Simulation summary

am-InGaZnO4, O atom (neighbours Ga at 1.77 Å (which has 4 O), Ga at 1.85 Å (4 O), Zn at 2.01 Å (4 O); 3.07 Å from the defect) at an O vacancy holding one H (charge +1; as H on metal; the missing O was bonded to 2 Ga and 1 Zn; nearest metals Ga at 1.8 Å, Zn at 1.8 Å, Ga at 2.9 Å, Zn at 3.8 Å and Ga at 3.9 Å) | HSE06 ΔSCF on r2SCAN geometries (remark: not checked against measurements; a learned potential made the glass; without the cell's charged background, about 0.2 eV higher per unit of positive charge) | O 1s core-level binding energy shift relative to the O average in the defect-free film 0.69 eV